| Crystal | Theory | Remark | Result |
|---|---|---|---|
| hexagonal Zr<sub>5</sub>Ge<sub>3</sub>(0001)/rhombohedral KYS<sub>2</sub>(0001) | r2SCAN+rVV10 | this method failed a lab check: work of separation | separation work 0.96 J m-2 |
| tetragonal PtS(101)/cubic Sc<sub>2</sub>O<sub>3</sub>(100) | r2SCAN+rVV10 | - | separation work 1.09 J m-2; shortest nearest-neighbor distance across the interface 1.95 Å; interface dipole 0.51 eV |
| hexagonal PdTe(10-10)/CaFe2O4-type SrY<sub>2</sub>O<sub>4</sub>(001) | r2SCAN+rVV10 | this method failed a lab check: work of separation | separation work 0.61 J m-2 |
| Sr(001) on Ni<sub>2</sub>Si(101) (Co2Si type) | r2SCAN+rVV10 | - | ideal work of separation (W<sub>sep</sub>) 2.14 J m-2; min(W<sub>sep</sub>, 2γ_metal) 0.84 J m-2; contact angle 0 °; metal–substrate distance 1.91 Å |
| Pnma Pt2Ge3(100) on P-4m2 CdZnTe2(100) [zincblende (110)] | r2SCAN+rVV10 | this method failed a lab check: work of separation | separation work 1.29 J m-2 |
| Ni(111) on RuB<sub>2</sub>(110) (ruthenium diboride type) | r2SCAN+rVV10 | this method failed its lab check | ideal work of separation (W<sub>sep</sub>) 4.32 J m-2; min(W<sub>sep</sub>, 2γ_metal) 4.32 J m-2; contact angle 42 ° |
| tetragonal Hf<sub>3</sub>Si<sub>2</sub>(100)/monoclinic ZnSiO<sub>3</sub>(110) | r2SCAN+rVV10 | this method failed a lab check: work of separation | separation work 2.29 J m-2 |
| Cd(0001) on B-terminated MoB<sub>2</sub>(0001) (rhombohedral MoB<sub>2</sub> type) | r2SCAN+rVV10 | - | ideal work of separation (W<sub>sep</sub>) 1.49 J m-2; min(W<sub>sep</sub>, 2γ_metal) 0.92 J m-2; contact angle 0 °; metal–substrate distance 2.48 Å |
| wurtzite-stannite Cu<sub>2</sub>ZnSiS<sub>4</sub>(110)/cubic SnTe(100) | r2SCAN+rVV10 | - | separation work 0.32 J m-2; shortest nearest-neighbor distance across the interface 2.66 Å; interface dipole 0.68 eV |
| tetragonal TiAl(110)/trigonal HfTe<sub>2</sub>(0001) | r2SCAN+rVV10 | - | separation work 0.92 J m-2; shortest nearest-neighbor distance across the interface 2.77 Å; contact potential difference V<sub>CPD</sub> -0.67 eV |
| Ia-3 Dy2O3(110) on Fm-3m CdF2(110) | r2SCAN+rVV10 | - | separation work 2.30 J m-2; shortest nearest-neighbor distance across the interface 2.15 Å; interface dipole -0.69 eV |
| P63/mmc Cd(0001) on P63/mcm Nb5N6(0001) | r2SCAN+rVV10 | - | separation work 1.61 J m-2; shortest nearest-neighbor distance across the interface 2.91 Å; contact potential difference V<sub>CPD</sub> 0.33 eV |
| Al3Sc(111) on ThO2(111) (fluorite structure) | r2SCAN+rVV10 | this method failed a lab check: a work of adhesion's change between two substrates | ideal work of separation (W<sub>sep</sub>) 0.98 J m-2; min(W<sub>sep</sub>, 2γ_metal) 0.98 J m-2; contact angle 110 ° |
| hexagonal CaAgP(10-10)/cubic GaAs(111)B | r2SCAN+rVV10 | - | separation work 1.80 J m-2; shortest nearest-neighbor distance across the interface 2.35 Å |
| C15 YRh2(100)/tetragonal Cu2ZnGeS4(001) interface | r2SCAN+rVV10 | this method failed a lab check: work of separation | separation work 2.29 J m-2 |
| orthorhombic TiSi(210)/monoclinic Ta<sub>2</sub>Se<sub>3</sub>(10-1) | r2SCAN+rVV10 | - | separation work 0.79 J m-2; shortest nearest-neighbor distance across the interface 2.42 Å; contact potential difference V<sub>CPD</sub> -0.08 eV |
| bcc V(100)/hexagonal InN(11-20) | r2SCAN+rVV10 | this method failed a lab check: work of separation | separation work 5.53 J m-2 |
| F-43m GaAs(110) on R-3m KLaS2(10-14) | r2SCAN+rVV10 | - | separation work 0.44 J m-2; shortest nearest-neighbor distance across the interface 2.38 Å; interface dipole 1.38 eV |
| cubic ZrRh<sub>3</sub>(110)/monoclinic Cu<sub>2</sub>SnS<sub>3</sub>(010) | r2SCAN+rVV10 | this method failed a lab check: work of separation | separation work 3.03 J m-2 |
| In(101) on TiO2-ended BaTiO3(001) (cubic perovskite structure) | r2SCAN+rVV10 | this method failed a lab check: a work of adhesion's change between two substrates | ideal work of separation (W<sub>sep</sub>) 0.87 J m-2; min(W<sub>sep</sub>, 2γ_metal) 0.87 J m-2 |
| cubic LaSb(100)/monoclinic HfO<sub>2</sub>(11-1) | r2SCAN+rVV10 | this method failed a lab check: work of separation | separation work 0.83 J m-2 |
| R-3m MgCN2(01-12) on Fm-3m PbSe(100) | r2SCAN+rVV10 | - | separation work 0.35 J m-2; shortest nearest-neighbor distance across the interface 2.91 Å; interface dipole -0.11 eV |
| cubic PbSe(111)/trigonal La<sub>2</sub>O<sub>3</sub>(0001) | r2SCAN+rVV10 | - | separation work 0.30 J m-2; shortest nearest-neighbor distance across the interface 2.46 Å; interface dipole 0.40 eV |
| P6222 NbSi2(0001) on R-3m KNdS2(0001) | r2SCAN+rVV10 | this method failed a lab check: work of separation | separation work 0.28 J m-2 |